Simulation summary

crystal & space group & case & theory & result \\
\hline
MgMoRh2 & P4/mmm & - & vdW-DF2 & density of states within about 0.4 eV of the Fermi level 0.676 states/eV per atom \\
SrCo$_{2}$Ga$_{3}$ & #63 & neutral Co self-interstitial, 24-atom simulation cell & r2SCAN+rVV10 & density of states within about 0.4 eV of the Fermi level 0.573 states/eV per atom; spin polarisation near the Fermi level -26.13 %; net spin moment of the cell 8.826 μB; largest spin moment on one atom 1.788 μB \\
Pd$_{3}$AuBi$_{6}$Sb$_{2}$ & #148 & Ag substitutional on Au, substituted fraction x = 1/4 & DFT (r2SCAN) & density of states within about 0.4 eV of the Fermi level 0.425 states/eV per atom \\
YRuIrSi2 & I-4m2 & neutral Ru vacancy, 25-atom cell & DFT (r2SCAN) & density of states within about 0.4 eV of the Fermi level 0.376 states/eV per atom \\
TiAl3 & I4/mmm & Au substituting for Al (site 5 of 5), 4.17% Au & hybrid DFT (HSE06) & density of states within about 0.4 eV of the Fermi level 0.327 states/eV per atom \\
CaY$_{3}$In$_{8}$ & #160 & - & DFT (PBEsol) & density of states within about 0.4 eV of the Fermi level 0.556 states/eV per atom \\
LaIrAl & #62 & - & hybrid DFT (HSE06) & density of states within about 0.4 eV of the Fermi level 0.481 states/eV per atom \\
Ti3Ir & Immm & neutral Ir vacancy, 36-atom cell & r2SCAN+SOC & density of states within about 0.4 eV of the Fermi level 0.993 states/eV per atom \\